Ca2Ir2Ga intermetallic [Immm, #71], (100) slab, 8.0 Å slab
functional: r2SCAN
N(E) within ~0.2 eV of E_F: 0.709 states/eV per atom

HfZr2Ag intermetallic, slab cut parallel to the (110) plane, ~9 Å thick
functional: HISS
N(E) within ~0.2 eV of E_F: 0.839 states/eV per atom

Rh3Cu4 intermetallic [I4/mmm, #139], (110) slab, 7.5 Å slab
functional: PBEsol
N(E) within ~0.2 eV of E_F: 1.353 states/eV per atom

ZnSnSbBi [R3m], (11-20) surface, 6.8 Å film
functional: PBEsol
N(E) within ~0.2 eV of E_F: 0.576 states/eV per atom

NiCuIn4 intermetallic, slab cut parallel to the (101) plane, ~7 Å slab cut parallel to the {111} planes of the cubic parent structure
functional: rev-vdW-DF2
N(E) within ~0.2 eV of E_F: 0.496 states/eV per atom

yttrium scandium germanide Y2ScGe2 [P4/mbm, #127], (101) slab, 9.1 Å slab
functional: HSE06
N(E) within ~0.2 eV of E_F: 0.474 states/eV per atom

MnRhTe, (110) film, about 11 Å thick (on the ordered crystal's own axes)
functional: PBEsol
N(E) within ~0.2 eV of E_F: 0.448 states/eV per atom
DOS spin polarization near E_F: 91.27 %
largest on-site spin moment: 3.908 μ_B

LaIrAl3 intermetallic [I4mm, #107], (100) slab, 8.6 Å slab
functional: PBEsol
remark: doubtful
N(E) within ~0.2 eV of E_F: 0.645 states/eV per atom

lanthanum nickel silicide La3NiSi3 [Imm2, #44], (010) slab, 8.7 Å slab
functional: r2SCAN
N(E) within ~0.2 eV of E_F: 0.959 states/eV per atom

Co2PdNi2 intermetallic [I4/mmm, #139], (001) slab, 8.8 Å slab
functional: r2SCAN
N(E) within ~0.2 eV of E_F: 1.002 states/eV per atom
DOS spin polarization near E_F: -71.92 %
largest on-site spin moment: 2.091 μ_B

hafnium zirconium nitride Hf5Zr2N2 [C2/m, #12], (010) slab, 4.4 Å slab
functional: HSE06
N(E) within ~0.2 eV of E_F: 0.392 states/eV per atom

SrPd2Al [P63/mmc], (10-10) surface, 3.8 Å film
functional: GAM
N(E) within ~0.2 eV of E_F: 0.556 states/eV per atom

YNi2Sb2 [P4/nmm], (100) surface, 6.5 Å film
functional: HSE06
remark: doubtful
N(E) within ~0.2 eV of E_F: 0.328 states/eV per atom

potassium technetium chloride K2TcCl6, slab cut parallel to the (111) plane, ~11 Å thick, outermost K replaced by Cs
functional: vdW-DF3-opt1
N(E) within ~0.2 eV of E_F: 1.279 states/eV per atom

LaScNi2Ga2 intermetallic [P-3m1, #164]
functional: PBEsol
N(E) within ~0.2 eV of E_F: 0.783 states/eV per atom
VRH shear modulus G: 19.13 GPa
polycrystalline Young's modulus (Hill): 53.78 GPa
elastic constant C11: 170.9 GPa
elastic constant C12: 98.09 GPa
elastic constant C13: 57.84 GPa

calcium palladium manganese germanide CaPdMnGe2 [I-4m2, #119], (100) slab, 6.2 Å slab
functional: PBEsol
N(E) within ~0.2 eV of E_F: 0.607 states/eV per atom
DOS spin polarization near E_F: -6.33 %
largest on-site spin moment: 3.339 μ_B

RhSn4 intermetallic [Ccce, #68]
functional: MS-PBEl
N(E) within ~0.2 eV of E_F: 0.343 states/eV per atom

La2Au intermetallic [Pnma, #62], (001) slab, 9.4 Å slab
functional: SG4
N(E) within ~0.2 eV of E_F: 1.321 states/eV per atom

Pt2Pd3Zn2 intermetallic, slab cut parallel to the (100) plane, film thickness ~13 Å, plane indexed on the ordered lattice, Ni replacing the outermost Pd atoms
functional: r2SCAN
N(E) within ~0.2 eV of E_F: 0.616 states/eV per atom
DOS spin polarization near E_F: -25.19 %
largest on-site spin moment: 0.996 μ_B

HfTa5Mo4 [P4/mmm], (110) surface, 9.1 Å film
functional: HSE06
N(E) within ~0.2 eV of E_F: 0.594 states/eV per atom

Zr2BN(001) surface [Cmcm, #63], 12.7 Å slab
functional: r2SCAN
N(E) within ~0.2 eV of E_F: 0.343 states/eV per atom

CuAuSn intermetallic [F-43m, #216], (110) slab, 6.4 Å slab
functional: TM
remark: doubtful
N(E) within ~0.2 eV of E_F: 0.372 states/eV per atom

kotulskite (PdTe) [P6_3/mmc, #194], (10-10) slab, 14.4 Å slab
functional: TM
N(E) within ~0.2 eV of E_F: 0.483 states/eV per atom

ZrCr2Al4 intermetallic [I4/mmm, #139], (101) slab, 3.9 Å slab
functional: HSE06
N(E) within ~0.2 eV of E_F: 0.430 states/eV per atom

Rh7In3 intermetallic [C2/m, #12], (100) slab, 13.7 Å slab
functional: HSE06
N(E) within ~0.2 eV of E_F: 0.626 states/eV per atom

ScPd6Ga2 intermetallic [C2/m, #12], (010) slab, 6.7 Å slab
functional: PBEsol
N(E) within ~0.2 eV of E_F: 0.444 states/eV per atom

Mg2Rh intermetallic [P-62m, #189]
functional: PBEsol
N(E) within ~0.2 eV of E_F: 0.354 states/eV per atom
VRH shear modulus G: 36.61 GPa
polycrystalline Young's modulus (Hill): 96.19 GPa
elastic constant C11: 149.5 GPa
elastic constant C12: 69.23 GPa
elastic constant C13: 56.84 GPa

ordered Sr0.5Ca0.5Si2(100) surface [I-4m2, #119], 6.5 Å slab
functional: PBEsol
N(E) within ~0.2 eV of E_F: 0.458 states/eV per atom

Cu2Si [P-62m]
functional: LDA
N(E) within ~0.2 eV of E_F: 0.234 states/eV per atom

yttrium bismuth sulfide Y5Bi4S [I4/m, #87], (110) slab, 20.4 Å slab
functional: r²SCAN+SOC
N(E) within ~0.2 eV of E_F: 0.300 states/eV per atom

platinum antimonide Pt8Sb [I4/mmm, #139]
functional: OFR2
N(E) within ~0.2 eV of E_F: 1.052 states/eV per atom

Co2CuAl3 intermetallic [P4/mmm, #123], (101) slab, 5.4 Å slab
functional: HSE06
remark: doubtful: the cells may be in different spin or electronic states, so their differences needn't come from the stated change
N(E) within ~0.2 eV of E_F: 0.193 states/eV per atom